First-principles data

[r2SCAN meta-GGA] amorphous InGaZnO4, O atom (of a hydroxyl; neighbours Zn at 2.04 Å (which has 4 O), Zn at 2.09 Å (5 O), In at 2.15 Å (6 O); H at 0.987 Å; 0.99 Å from the defect) at interstitial H (charge +1; as a hydroxyl; nearest metals Zn at 2.4 Å, Zn at 2.5 Å, Zn at 2.6 Å, In at 2.7 Å and Zn at 2.9 Å) (remark: not checked against measurements; a learned potential made the glass; includes a lasting rearrangement of the glass; without the cell's charged background, about 0.2 eV higher per unit of positive charge; with the core hole its sign may differ): O 1s binding energy shift without final-state effects, relative to the O average in the defect-free film = 0.96 eV, initial-state O 1s core-level binding energy shift relative to the same atom in the defect-free structure = 1.03 eV